PET-OMat-S (machine-learned potential) gives BaCa2Sn (001) (Cmcm, No. 63) (9.0 Å thin film) a surface energy per unit area of 0.4 J m⁻².
HSE06 hybrid DFT gives ZnPo (110) (F-43m, No. 216) (15.5 Å thin film) a surface energy per unit area of 0.2 J m⁻².
DFT (PBEsol) predicts that the (101) surface of Sc2Rh4Pt2B (I4/mmm) (4.6 Å film) has a surface energy per unit area of 2.2 J m⁻².
r2SCAN+rVV10 gives the (0001) surface of Nb2Mo3 (R-3m) (9.2 Å film) a surface energy per unit area of 3.8 J m⁻².
DFT (PBEsol) gives Ti4RuAlN2 (11-20) (P-6m2, No. 187) (5.9 Å thin film) a surface energy per unit area of 2.5 J m⁻².
MACE-MPA-0 (machine-learned potential) gives Mg7Zn2Al2 (010) (C2/m, No. 12) (8.2 Å thin film) a surface energy per unit area of 0.7 J m⁻².
HSE06 hybrid DFT gives Hf2CrIn (110) (P4/mmm, No. 123) (11.5 Å thin film) (remark: doubtful: it includes the strain energy of another functional's geometry) a surface energy per unit area of 1.4 J m⁻².
HISS gives the (11-20) surface of CsMnBiCl6 (P312) (3.4 Å film) (remark: doubtful: it includes the strain energy of another functional's geometry) a surface energy per unit area of 0.2 J m⁻².
DFT (PBEsol) gives MnAg3S4 (100) (I-42m, No. 121) (8.4 Å thin film) a surface energy per unit area of 0.4 J m⁻².
GAM predicts that SnSi4C2Ge3 (100) (Imm2, No. 44) (3.5 Å thin film) (remark: doubtful: it includes the strain energy of another functional's geometry) has a surface energy per unit area of 0.5 J m⁻².
MACE-MPA-0 (machine-learned potential) predicts that Rb2RuI6 (111) (Fm-3m, No. 225) (12.7 Å thin film) has a surface energy per unit area of 0.0 J m⁻².
PET-MAD-S 1.6 (machine-learned potential) predicts that Ca4PbTe5 (100) (I4/mmm, No. 139) (6.7 Å thin film) has a surface energy per unit area of 0.7 J m⁻².
vdW-DF3-opt1 gives La2Cu3Al (10-10) (P63/mmc, No. 194) (9.6 Å thin film) (remark: doubtful: it includes the strain energy of another functional's geometry) a surface energy per unit area of 1.2 J m⁻².
DFT (PBEsol) predicts that the (11-20) surface of SrGeF (R-3m) (8.1 Å film) has a surface energy per unit area of 0.7 J m⁻².
r2SCAN-L predicts that the (100) surface of BaIrPtGa2 (P4/nmm) (10.9 Å film) (remark: doubtful: it includes the strain energy of another functional's geometry) has a surface energy per unit area of 1.0 J m⁻².
r2SCAN+rVV10 predicts that Sc2RhZn (110) (Fm-3m, No. 225) (4.6 Å thin film) has a surface energy per unit area of 1.5 J m⁻².
HSE06 hybrid DFT predicts that LaCrOSe2 (010) (C2/m, No. 12) (3.9 Å thin film) (remark: doubtful: it includes the strain energy of another functional's geometry) has a surface energy per unit area of 0.6 J m⁻².
HSE06 hybrid DFT gives the (110) surface of La2BiTe (I41/amd) (9.2 Å film) (remark: doubtful: it includes the strain energy of another functional's geometry) a surface energy per unit area of 0.8 J m⁻².
r2SCAN+D3(BJ) gives MgBe2Zn2S5 (11-20) (R3m, No. 160) (5.5 Å thin film) (remark: doubtful: it includes the strain energy of another functional's geometry) a surface energy per unit area of 0.7 J m⁻².
DFT (PBEsol) predicts that B2 MgTb (110) (8.0 Å thin film) has a surface energy per unit area of 1.0 J m⁻².
DFT (PBEsol) predicts that Ir2CuZn (110) (P4mm, No. 99) (5.7 Å thin film) has a surface energy per unit area of 2.5 J m⁻².
BLYP predicts that the (100) surface of CsAlTe2 (C2/c) (11.1 Å film) (remark: doubtful: it includes the strain energy of another functional's geometry) has a surface energy per unit area of 0.1 J m⁻².
DFT (PBEsol) predicts that Au6CuAl2 (001) (Fmmm, No. 69) (12.4 Å thin film) has a surface energy per unit area of 1.2 J m⁻².
SCAN+rVV10 gives Co2AlSi (110) (P4/mmm, No. 123) (15.2 Å thin film) (remark: doubtful: it includes the strain energy of another functional's geometry) a surface energy per unit area of 2.4 J m⁻².
r2SCAN meta-GGA gives the (110) surface of WPt5Cu4 (P4/mmm) (7.8 Å film) a surface energy per unit area of 2.2 J m⁻².
r2SCAN+SOC gives Mg3HfAu4 (110) (P4/mmm, No. 123) (6.9 Å thin film) (remark: doubtful: it includes the strain energy of another functional's geometry) a surface energy per unit area of 1.1 J m⁻².
DFT (PBEsol) gives Ta2W (001) (Cmcm, No. 63) (9.2 Å thin film) a surface energy per unit area of 2.9 J m⁻².
r2SCAN+D3(BJ)-ATM gives the (010) surface of YScGe2 (Pmc21) (5.6 Å film) a surface energy per unit area of 1.7 J m⁻².
TM predicts that Cd6S2Se3Te (10-10) (P31m, No. 157) (12.9 Å thin film) (remark: doubtful: it includes the strain energy of another functional's geometry) has a surface energy per unit area of 0.4 J m⁻².
r2SCAN+SOC predicts that Pd3AuSn (001) (C2/c, No. 15) (4.6 Å thin film) (remark: doubtful: it includes the strain energy of another functional's geometry) has a surface energy per unit area of 1.1 J m⁻².
mBEEF predicts that the (101) surface of Ca4PtAu (P4/mmm) (12.1 Å film) (remark: doubtful: it includes the strain energy of another functional's geometry) has a surface energy per unit area of 0.4 J m⁻².
PBEsol+SOC gives inverse Heusler Mn2CoGa (110) (4.0 Å thin film) a surface energy per unit area of 2.4 J m⁻².